the reaction Si(CH3)2(OH)* → Si(CH3)2* + OH* on Ru(0001) was studied in harmonic transition-state theory on rev-vdW-DF2 (remark: this method missed its lab check on barriers), where its log10 of the forward rate constant in s⁻¹ (200 °C) equals 5.3, its log10 of the forward rate constant in s⁻¹ (300 °C) equals 6.6, its log10 of the forward rate constant in s⁻¹ (400 °C) equals 7.6 and its log10 of the backward rate constant in s⁻¹ (300 °C, per site at unit coverages) equals 8.8.
Within harmonic transition-state theory on rev-vdW-DF2, breakdown of MoO(CH₃)Cl₃ already adsorbed on molybdenum (111) into MoOCl₃* and CH₃* (remark: this method missed its lab check on barriers; only an estimate, as no saddle converged; a reactant or product has no intact minimum; further bonds break past the saddle) is found to have a log10 of the forward rate constant in s⁻¹ (200 °C) of 4.1, a log10 of the forward rate constant in s⁻¹ (300 °C) of 5.9 and a log10 of the forward rate constant in s⁻¹ (400 °C) of 7.2.